When S_O in monoclinic hafnium dioxide (P2_1/c, monoclinic) (charge +4, on the O site with 3 Hf at 2.04 to 2.14 Å, atom: Hf with 6 O at 2.02 to 2.26 Å and 1 S at 2.51 Å, 2.4 Å from the defect) is calculated with r2SCAN ΔSCF (remark: such values missed their lab check, which had only other elements; metastable, as the same atoms form a lower defect; the frozen core may make Hf's shifts 10 to 20% too large), the change in hafnium 4f binding energy from its perfect-crystal value is 0.72 eV, the initial-state component of the hafnium 4f XPS chemical shift, referenced to the defect-free host is 0.84 eV and the final-state term of the Hf 4f CLS (referenced to the defect-free bulk) is -0.12 eV. When a Hf atom (bonded to 1 H at 1.96 Å and 6 O at 1.97 to 2.80 Å; bonded to the added H; 1.3 Å into the orthorhombic Hf0.5Zr0.5O2 from the interface) at an O vacancy with added 2 H (charge 0; 0.3 Å into the amorphous SiO2 from the interface) in a stack of orthorhombic Hf0.5Zr0.5O2(100) film on an amorphous SiO2 substrate is calculated with HSE06 ΔSCF (remark: atoms' shifts narrowly missed their lab check; one small model of the interface; the alloy is an ordered stand-in; atoms move off their sites; the frozen core made Hf's shifts 21% too large in test molecules), the chemical shift of the Hf 4f line relative to its mean in defect-free orthorhombic Hf0.5Zr0.5O2 is -0.29 eV. We ran PBEsol ΔSCF on r2SCAN geometries on a Hf atom (bonded to 6 O at 1.98 to 2.28 Å; bonded to the added O; 3.0 Å into the amorphous HfO2 from the electrode's outer plane) at interstitial O (1.9 Å into the amorphous HfO2 from the electrode's outer plane) in a stack of amorphous HfO2 between TaN(001) electrodes with 4.8 more O per nm² (remark: atoms' shifts narrowly missed their lab check; one small model of the interface; the stack has a lower, rebuilt form; includes a wider rearrangement of the stack; without the defect, a final state screened by an electron from the metal, up to 1 eV under the poorly screened one; a final state screened by an electron from the metal, up to 1 eV under the poorly screened one; the frozen core made Hf's shifts 21% too large in test molecules) and found that its Hf 4f core-level shift (CLS) referenced to the same atom in the defect-free cell is -0.09 eV, its Hf 4f core-level shift in the initial-state approximation, with respect to the same atom in the absence of the defect is -0.13 eV and its Hf 4f chemical shift due to final-state effects, relative to the same atom in the defect-free system is 0.04 eV. When a Hf atom (bonded to 6 O at 2.02 to 2.21 Å and 1 H at 2.15 Å; bonded to the added H; 3.2 Å into the monoclinic HfO2(010) from the electrode's outer plane) at H on O's site (1.8 Å into the monoclinic HfO2(010) from the electrode's outer plane) in a stack of Mo(110)/m-HfO2(010)/Mo(110) stack with 5.6 extra O atoms per nm² is calculated with r2SCAN ΔSCF (remark: atoms' shifts narrowly missed their lab check; one small model of the interface; a final state screened by an electron from the metal, up to 1 eV under the poorly screened one; the frozen core made Hf's shifts 21% too large in test molecules), the Hf 4f core-level shift (CLS) referenced to the same atom in the defect-free cell is 0.10 eV. We ran LAK ΔSCF on r2SCAN geometries on a Hf atom (bonded to 6 O at 2.06 to 2.25 Å and 1 H at 2.15 Å; bonded to the added H; 2.7 Å into the monoclinic HfO2(010) from the electrode's outer plane) at interstitial H (1.3 Å outside the electrode's outer plane) in a stack of W(110)/m-HfO2(010)/W(110) stack with 5.6 extra O atoms per nm² (remark: atoms' shifts narrowly missed their lab check; one small model of the interface; without the defect, a final state screened by an electron from the metal, up to 1 eV under the poorly screened one; a final state screened by an electron from the metal, up to 1 eV under the poorly screened one; the frozen core made Hf's shifts 21% too large in test molecules) and found that its Hf 4f core-level shift (CLS) referenced to the same atom in the defect-free cell is 0.21 eV. We ran PBEsol ΔSCF on HSE06 geometries on a Hf atom (bonded to 6 O at 1.97 to 2.34 Å and 1 H at 2.03 Å; bonded to the added H; 1.2 Å into the amorphous HfO2 from the SiO2/HfO2 interface nearest the channel's lower face) at interstitial H (charge -1; 0.6 Å into the amorphous SiO2 from the SiO2/HfO2 interface nearest the channel's lower face) in a stack of HfO2 on Si(110) with an interfacial SiO2 layer (remark: atoms' shifts narrowly missed their lab check; one small model of the interface; a final state kept from drawing electrons into an empty level; the frozen core made Hf's shifts 21% too large in test molecules) and found that its Hf 4f binding energy shift relative to the average inside the defect-free amorphous HfO2 is -0.51 eV, its initial-state component of the Hf 4f binding-energy shift, referenced to the average peak position inside the pristine a-HfO2 is -0.47 eV and its total minus initial-state Hf 4f BE shift, both measured from the mean line inside the amorphous HfO2 with the defect absent is -0.04 eV. We ran r2SCAN ΔSCF on HSE06 geometries on a Hf atom (bonded to 6 O at 2.00 to 2.18 Å; 2.3 Å from the defect's centre; 1.1 Å into the monoclinic HfO2 from the interface) at an O vacancy (charge +2; 0.6 Å into the amorphous SiO2 from the interface) in a stack of m-HfO2(001)/a-SiO2 heterostructure (remark: atoms' shifts narrowly missed their lab check; one small model of the interface; atoms move off their sites; the frozen core made Hf's shifts 21% too large in test molecules) and found that its ΔE_B(Hf 4f) relative to the average inside defect-free monoclinic HfO2 is 1.09 eV. When a Hf atom (bonded to 5 O at 1.91 to 2.18 Å and 1 Cl at 2.74 Å; bonded to the added Cl; 2.3 Å into the amorphous HfO2 from the interface) at an O dangling bond (backed by two Hf) with Cl in place of the O (charge 0; 1.0 Å into the amorphous HfO2 from the interface) in a stack of amorphous HfO2 on monolayer WS2 is calculated with PBEsol ΔSCF on HSE06+D3(BJ) geometries (remark: atoms' shifts narrowly missed their lab check; one small model of the interface; the frozen core made Hf's shifts 21% too large in test molecules), the Hf 4f binding energy shift relative to the average inside the defect-free amorphous HfO2 is -0.17 eV, the initial-state component of the Hf 4f binding-energy shift, referenced to the average peak position inside the pristine a-HfO2 is -0.21 eV and the total minus initial-state Hf 4f BE shift, both measured from the mean line inside the amorphous HfO2 with the defect absent is 0.04 eV. We ran HSE06 ΔSCF on r2SCAN geometries on the (Hf_Al–Ca_Al) defect complex in α-aluminium oxide (R-3c, rhombohedral) (charge -2, atom: Hf with 6 O at 2.03 to 2.20 Å and 1 Al at 2.57 Å, part of the defect) (remark: such values missed their lab check, which had only other elements; the frozen core may make Hf's shifts 10 to 20% too large) and found that its Hf 4f binding energy minus that of hafnium substituting for aluminum in charge state +1 is -3.87 eV.